Simulation summary

PBEsol on r²SCAN geometries run on clean Cu(100), one impact of a neutral 25 eV Ar atom, normal incidence, aimed 0.1 Å from the topmost Cu atom, impact parameters 0.10 Å to top-layer Cu and 1.69 Å to Cu lying 1.8 Å below the top, slab temperature 0 K, at maximum force on the projectile (remark: not checked against measurements; one trajectory, not a mean) finished: potential energy U, with U = 0 for the slab at rest and the projectile infinitely far away = 15.43 eV
DFT-r2SCAN run on Hf₀.₅Zr₀.₅O₂ in the monoclinic P21/c phase, Sc substituting on 6.25% of cation sites and Cl on 3.12% of anion sites, cell and ions relaxed to zero stress, single Hf₁₅Zr₁₅Sc₂O₆₂Cl₂ SQS cell (remark: not checked against measurements) finished: min(apc, bpc, cpc) = 5.145 angstrom, middle pseudocubic lattice parameter = 5.253 angstrom, maximum pseudocubic lattice parameter = 5.277 angstrom
RPBE on rescaled r²SCAN geometries run on Ni₂Al₃ in P3̄m1, #164, bound P–vacancy pair, with the vacancy on the Ni site,, phosphorus with 8 Al and 3 Ni in its coordination shell (remark: not checked against measurements) finished: ZPE-uncorrected E_bind(P_i–vacancy) with attraction taken as positive = 0.92 eV, P–vacancy binding energy (relative to interstitial P, positive for attraction, with r2SCAN ZPE correction) = 0.93 eV
harmonic transition-state theory on rev-vdW-DF2 run on WO₂Cl₂(ads) → WO₂Cl(ads) + Cl(ads) on WSi₂(112) (tetragonal, Si termination, I precoverage 5.6 nm⁻²), periodic surface cell of 1.24 square nanometres (remark: this method missed its lab check on clean surfaces' barriers; the surface itself rearranges; the layer rearranges into a lower form than its reference; an adsorbed state may be short-lived; the saddle has no imaginary mode on a rigid slab; counts from the reactant's rearranged layer; the top may be too high, as its layer is in a higher form than the reactant's; may include a further rebuilding of the surface; may be too fast, as any rise to the separated fragments isn't counted) finished: 200 °C forward rate constant, log10(k/s⁻¹) = 6.8, 300 °C forward rate constant, log10(k/s⁻¹) = 7.8, 400 °C forward rate constant, log10(k/s⁻¹) = 8.5
LAK on r²SCAN geometries run on amorphous In-Ga-Zn oxide (In:Ga:Zn = 10:1:1), In atom (bonded to 5 O; to 6 O without the defect; 3.38 Å from the defect) at an O vacancy holding one H (charge +1; as H on metal; the missing O was bonded to 4 In; nearest metals In at 2.0 Å, In at 2.5 Å, In at 2.6 Å, In at 3.4 Å and In at 4.2 Å) (remark: such values missed their lab check, which had only other elements; a learned potential made the glass) finished: C_Q (e²qQ/h) of ¹¹⁵In = 232 MHz
RPBE//r²SCAN+rVV10 run on α-cristobalite SiO₂(101) surface with 4.9 single silanol groups/nm², reaction La-O-H* + ZnEt2 → La-O-ZnEt* + C2H6 (next cycle's ligand exchange; following O-H* + LaCp3 → O-La(C5H5)2* + CpH and then O-La(C5H5)2* + H2O → O-La(C5H5)(OH)* + CpH and then O-La(C5H5)(OH)* + H2O → O-La(OH)2* + CpH; the grafted La is bonded to two O and two OH of the surface), computational cell spanning 1.63 nm^2 (remark: not checked against measurements; the starting surface has a lower form) finished: ΔE_rxn (separated reactants → separated products) = -1.52 eV, net energy change for adsorption plus surface reaction, starting from separated reactants and excluding product desorption = -1.49 eV, desorption energy E_des of the gaseous product = -0.03 eV
PBEsol on HSE06 geometries run on m-HfO₂, (W_Hf–Al_Hf) defect complex, charge 0, spin 1/2, about C1 symmetry, nucleus: Hf with 7 O at 2.03 to 2.31 Å, 3.49 Å from the atom with the most spin finished: local spin population from Voronoi analysis = 0.006 electrons
rev-vdW-DF2 run on CoCp2 adsorbed on Co/Si-terminated CoSi(100) precovered with 5.1 CH3 per nm², periodic surface cell of 1.56 square nanometres finished: shortest adsorbate-to-substrate C–Co bond distance = 2.05 angstrom, shortest adsorbate-to-substrate H–Co bond distance = 1.67 angstrom, max. Co-C bond length (adsorbate) = 2.19 angstrom, d_max(C-C) within the adsorbate = 1.45 angstrom, C–H bond length in the adsorbate = 1.17 angstrom